compound, space group, method, ΔE_f [eV atom⁻¹]
BiSc2TeO8, Cmmm, r²SCAN, -2.23
YFe4Si6, I-42m, r²SCAN, -0.30